Computed values

With r2SCAN, we obtain for the (010) surface of Sc4AlN5 (Immm) (6.7 Å film) an ionization potential of 3.80 eV.
With PBE0@PBE, we obtain for the (11-20) surface of GaAl2P3 (P3m1) (3.9 Å film) an ionization potential of 6.71 eV.